First-principles data

crystal	case	method	remark	energy required for desorption of the etch product [eV]
adatom-bearing Mo(110)	reaction Mo(acac)* → Mo(acac)(g) at the added Mo atom (originally bonded to 4 Mo), A = 1.75 nm² per surface cell	RPBE//r2SCAN+rVV10	not checked against measurements; a state may be metastable; another spin state is close in energy	4.16
bixbyite-structure In2O3(111) fluorinated to 3.4 F per nm²	reaction In(OCH3)3* → In vacancy + In(OCH3)3(g) at a top In atom (originally bonded to 3 O and 3 F), A = 1.78 nm² per surface cell	r2SCAN+rVV10	not checked against measurements	7.33
(010) YF3 surface	reaction Y(PMe3)* + 3 F* → Y vacancy + YF3(PMe3)(g) at a top Y atom (originally bonded to 8 F), A = 1.66 nm² per surface cell	RPBE//r2SCAN+rVV10	not checked against measurements	2.68
(111) SrF2 surface	reaction Sr(acac)* + F* → Sr vacancy + SrF(acac)(g) at a top Sr atom (originally bonded to 7 F), A = 1.29 nm² per surface cell	r2SCAN+rVV10	not checked against measurements	5.89
(10-14) NiCl2 surface	reaction Ni(SMe2)2* + 2 Cl* → Ni vacancy + NiCl2(SMe2)2(g) at a top Ni atom (originally bonded to 5 Cl), A = 1.44 nm² per surface cell	rev-vdW-DF2//r2SCAN+rVV10	not checked against measurements; another spin state is close in energy	2.53
(110) ZnF2 surface	reaction Zn(OCH3)* + F* → Zn vacancy + ZnF(OCH3)(g) at a top Zn atom (originally bonded to 5 F), A = 1.65 nm² per surface cell	ωB97M-V//r2SCAN+rVV10	not checked against measurements	4.24
m-ZrO2(-111) fluorinated to 18.0 F per nm²	reaction ZrH* + 3 F* → Zr vacancy + ZrHF3(g) at a top Zr atom (originally bonded to already come out onto the surface, 6.4 Å from its site, and has 6 F), restructured surface, 1.33 nm² supercell	HSE06-D3(BJ)//r2SCAN+rVV10	not checked against measurements; includes a rearrangement of the surface; the surface has many rebuilt forms, and lower ones may exist; the surface is metastable, as it has a lower form	2.47
CoCl2(10-14)	reaction Co(CH3CN)2* + 2 Cl* → Co vacancy + CoCl2(CH3CN)2(g) at a top Co atom (originally bonded to 5 Cl), 1.49 nm² cell	r2SCAN+rVV10	not checked against measurements	2.37
adsorbate-free m-HfO2(-111)	reaction Hf(CF3COO)4* + 4 H* (on O) → Hf vacancy holding 4 H + Hf(CF3COO)4(g) at a top Hf atom (originally bonded to 6 O), A = 1.31 nm² per surface cell	RPBE//r2SCAN+rVV10	not checked against measurements; a state may be metastable	1.26
MgCl2(10-14)	reaction Mg(hfac)* + Cl* → Mg vacancy + MgCl(hfac)(g) at a top Mg atom (originally bonded to 5 Cl), 1.56 nm² cell	RPBE//r2SCAN+rVV10	not checked against measurements	0.89
InF3(01-12)	reaction InCl* + 2 F* → In vacancy + InF2Cl(g) at a top In atom (originally bonded to 6 F), 1.17 nm² cell	r2SCAN+rVV10	not checked against measurements	4.74
chlorinated m-HfO2(-111), Cl areal density 9.2 × 10¹⁴ cm⁻²	reaction Hf(PEt3)* + 4 Cl* → Hf vacancy + HfCl4(PEt3)(g) at a top Hf atom (originally bonded to 4 O and 3 Cl), A = 1.31 nm² per surface cell	RPBE//r2SCAN+rVV10	not checked against measurements; a state may be metastable; includes the strain of a crowded layer; may include a rearrangement of the surface	-0.77
(100) LiF surface	reaction Li(NMe3)* + F* → Li vacancy + LiF(NMe3)(g) at a top Li atom (originally bonded to 5 F), A = 1.18 nm² per surface cell	HSE06-D3(BJ)//r2SCAN+rVV10	not checked against measurements	4.01
LaF3(0001)	reaction La(CO)2* + 3 F* → La vacancy + LaF3(CO)2(g) at a top La atom (originally bonded to 9 F), 1.33 nm² cell	rev-vdW-DF2//r2SCAN+rVV10	not checked against measurements; a state may be metastable	2.64
bare (10-10) surface of wurtzite ZnO	reaction Zn(dmae)2* + 2 H* (on O) → Zn vacancy holding 2 H + Zn(dmae)2(g) (dmae = 2-dimethylaminoethoxide) at a top Zn atom (originally bonded to 3 O), A = 1.34 nm² per surface cell	rev-vdW-DF2//r2SCAN+rVV10	not checked against measurements; crowded by its periodic images	4.00
bare NiO(100)	reaction Ni(Me2amd)2* + 2 H* (on O) → Ni vacancy holding 2 H + Ni(Me2amd)2(g) (Me2amd = N,N'-dimethylacetamidinate) at a top Ni atom (originally bonded to 5 O), 1.38 nm² cell	ωB97M-V//r2SCAN+rVV10	not checked against measurements; crowded by its periodic images	3.30